Simulation summary

r²SCAN gives monoclinic Ba$_{4}$Co$_{3}$O$_{12}$Y [#12] a formation energy per atom of -2.3 eV per atom.

r²SCAN+rVV10 predicts that PbInBr3 [P21/m] has a formation energy per atom of -0.9 eV per atom.

In the lab, AgGaS2 (I-42d) shows a formation enthalpy of -302.8 kJ/mol (298 K, EMF). r²SCAN predicts that chalcopyrite AgGaS2 [I-42d] has a formation energy per atom of -0.6 eV per atom.

r²SCAN+U gives a chemically disordered alloy of Sr$_{2}$V$_{0.875}$Sn$_{0.125}$O$_{4}$ [#139] a formation energy per atom of -3.0 eV per atom.

r²SCAN predicts that a random alloy of Cu2ZnSn0.5Ge0.5S4 [Pmn21] has a formation energy per atom of -0.6 eV per atom.

r²SCAN gives a chemically disordered alloy of LaCuPdSi$_{2}$ [#139] a formation energy per atom of -0.8 eV per atom.

r²SCAN+rVV10 gives triclinic C$_{7}$H$_{7}$N$_{2}$O$_{8}$Pr [#2] a formation energy per atom of -1.0 eV per atom.

r²SCAN predicts that brownmillerite In$_{2}$O$_{5}$Sr$_{2}$ has a formation energy per atom of -2.4 eV per atom.

r²SCAN+rVV10 predicts that ZrMo2O8 [P-3m1] has a formation energy per atom of -2.5 eV per atom.

r²SCAN+U gives triclinic BaO$_{16}$Ti$_{8}$ [#2] a formation energy per atom of -3.3 eV per atom.

r²SCAN predicts that tetragonal BaN$_{2}$Zr [#129] has a formation energy per atom of -1.5 eV per atom.

r²SCAN+U predicts that a chemically disordered alloy of NiMn$_{0.25}$Ti$_{0.75}$O$_{3}$ [#148] has a formation energy per atom of -2.3 eV per atom.

r²SCAN gives a chemically disordered alloy of Ti$_{0.5}$Sc$_{0.5}$Pd$_{2}$In [#225] a formation energy per atom of -0.8 eV per atom.

r²SCAN predicts that a random alloy of Zr0.9Hf0.1O2 [P21/c] has a formation energy per atom of -3.7 eV per atom.

r²SCAN+rVV10 predicts that rhombohedral CoPaTe$_{2}$ [#160] has a formation energy per atom of -0.6 eV per atom.

r²SCAN predicts that a chemically disordered alloy of Ho$_{0.5}$Gd$_{1.5}$Ti$_{2}$O$_{7}$ [#227] (remark: The cell didn't keep the structure that is given, since the atoms of one kind of site moved 0.09 Å together, so its values are those of a distorted form) has a formation energy per atom of -3.6 eV per atom.

r²SCAN+rVV10 gives trigonal Sr$_{2}$N (strontium subnitride) [#164] a formation energy per atom of -0.7 eV per atom.

r²SCAN gives tetragonal B$_{2}$CNi$_{2}$Th [#139] a formation energy per atom of -0.5 eV per atom.

r²SCAN gives orthorhombic AlSiY [#63] a formation energy per atom of -0.7 eV per atom.

r²SCAN gives orthorhombic Au$_{3}$La$_{3}$Mg$_{2}$Tl [#38] a formation energy per atom of -0.7 eV per atom.

r²SCAN+U+rVV10 predicts that Ca2MnI6 [R-3] has a formation energy per atom of -1.5 eV per atom.

r²SCAN predicts that monoclinic ordered Ga$_{0.75}$Al$_{0.25}$N [#8] has a formation energy per atom of -0.9 eV per atom.

r²SCAN predicts that monoclinic BeP$_{2}$ (beryllium diphosphide) [#15] has a formation energy per atom of -0.4 eV per atom.

r²SCAN+rVV10 gives a random alloy of Cu2ZnSi0.917Ge0.083Te4 [I-42m] a formation energy per atom of -0.2 eV per atom.